{"compound": "InGa₅Sb₆", "space_group": "P3m1, #156", "method": "PET-OMat-S+D3(BJ) (machine-learned potential)", "c44 [GPa]": 21.76, "Poisson's ratio (Voigt–Reuss–Hill average)": 0.280, "empirical Vickers hardness estimate [GPa]": 3.759, "aggregate compressional wave velocity V_P [km s⁻¹]": 3.839, "transverse elastic wave velocity in the polycrystal [km s⁻¹]": 2.121, "elastic Debye temperature θ_D [K]": 226.8}